Calculated properties

Within vdW-DF3-opt2, infinite-layer LaNiO2 is found to have a formation energy of -2.4 eV atom⁻¹.
antifluorite magnesium stannide [#225] was studied in r²SCAN+D3, where its formation energy equals -0.3 eV atom⁻¹. Experiment gives Mg2Sn (Fm-3m) a formation enthalpy of -76.57 kJ/mol.